Simulation summary

Sc3GeN (space group Cmcm); r2SCAN meta-GGA; ρλ along the worst axis: 60.4 ×10⁻¹⁶ Ω m²
TlRuO4Cl (space group C2/m); r²SCAN+rVV10; m*e (∥ layers): 4.8 mₑ; electron density-of-states effective mass: 4.1 mₑ; conduction band effective density of states Nc at 300 K: 2.1e+20 cm^-3; ΔE to next CB: 0.10 eV; mh*: 2.9 mₑ; intralayer hole effective mass: 3.1 mₑ
KBi (space group P21/c); r²SCAN+rVV10; average volume per atom: 39.5 Å^3/atom
Ga(PHS3)(SH) (space group P1); r²SCAN+rVV10; formation energy relative to the convex hull: 87 meV atom⁻¹; E_coh: 3.26 eV per atom; volumetric mass density: 2.34 g/cm^3
CdPoAt (space group C2/m); r²SCAN+rVV10; formation energy relative to the convex hull: 25 meV atom⁻¹; volumetric mass density: 7.38 g/cm^3; formation energy with SOC: -0.251 eV per atom
ScNbO4 (space group C2/m); r2SCAN meta-GGA; bulk-to-shear modulus ratio: 3.06; longitudinal sound velocity vL: 7.65 km s⁻¹; transverse wave speed cT: 3.65 km s⁻¹; average sound speed v_avg: 4.10 km s⁻¹; Debye temperature (ΘD): 511 K; theoretical minimum κL: 1.5 W/mK
Rb2AuBr7 (space group I4/mmm); r²SCAN+rVV10 shifted to the HSE06 gap; computed absorption onset relative to the band gap: 0.14 eV; direct absorption onset at α = 10 μm⁻¹: 2.03 eV; direct absorption coefficient at 589 nm: 13 per μm; ideal solar cell efficiency for a 0.5 μm thick absorber with direct absorption only: 21.6 %
CaNi4Ag (space group F-43m); r2SCAN meta-GGA; electric field gradient (EFG) Vzz at calcium nuclei: 0.00 ×10²¹ V/m²; electric field gradient (EFG) Vzz at nickel nuclei: 0.19 ×10²¹ V/m²; EFG asymmetry (Ni): 0.00; magnitude of the Ni quadrupole coupling constant: 0.757 MHz; highest Ni NQR frequency: 0.378 MHz; electric field gradient (EFG) Vzz at silver nuclei: 0.00 ×10²¹ V/m²
MoFe4Ir15 (space group P4/mmm); r2SCAN meta-GGA; E_f: -0.15 eV per atom
SrAu4Sn12 (space group Im-3); r2SCAN meta-GGA; mean net atomic charge of Sr from Bader analysis: 1.43 e; mean net atomic charge of Au from Bader analysis: -1.04 e; mean net atomic charge of Sn from Bader analysis: 0.23 e
La2Au2Sn (space group P4/mbm); HSE06 hybrid DFT; computed E_gap: 0.00 eV
Ba2Au5Si2 (space group P4/mmm); r2SCAN meta-GGA; R at λ = 450 nm: 35 %; R at λ = 550 nm: 47 %; R at λ = 633 nm: 51 %; R at λ = 650 nm: 52 %